Simulation summary

Formula	Space group	Case	Theory	Remark	Surface energy [J/m^2]
FeCo2	Cmcm	(001) surface, 4.1 Å film	GGA-PBEsol	-	2.45
Sn₂SbCl	R3̄m, No. 166	(112̄0) slab, 9.0 Å film	WC	-	0.43
PtK₂S₂	Immm, No. 71	(010) slab, 6.9 Å film	PET-OMat-S (machine-learned potential)	-	0.36
AlCu	R3̄m, No. 166	(112̄0) slab, 4.1 Å film	EAM (force field)	-	1.47
B2 AlCo	-	(110) slab, 5.9 Å film	EAM (force field)	-	2.83
AgMo	P2₁/m, No. 11	(010) slab, 10.2 Å film	r2SCAN+SOC	doubtful: it includes the strain energy of another functional's geometry	1.94
AlGa₂Sb₃	P3m1, No. 156	(112̄0) slab, 4.4 Å film	PET-MAD-S 1.6 (machine-learned potential)	-	0.51
rhombohedral Sb	R3̄m, No. 166	(112̄0) slab, 17.5 Å film	GGA-PBE	-	0.45
Al₅Ni	P2/m, No. 10	(001) slab, 12.9 Å film	PET-OMat-S (machine-learned potential)	doubtful: the cells may differ in a second way, such as a distortion that only some of them made, so their differences needn't come from the stated change	0.69
Sn₂LiAs₂	R3̄m, No. 166	(112̄0) slab, 4.0 Å film	CHGNet 0.3.0 (machine-learned potential)	-	0.30
tetragonal scheelite BiVO4	I41/a	(001) surface, 11.6 Å film	MACE-MPA-0 (machine-learned potential)	-	0.27
ReW₂	Fmmm, No. 69	(001) slab, 6.6 Å film	revPBE	doubtful: it includes the strain energy of another functional's geometry	3.30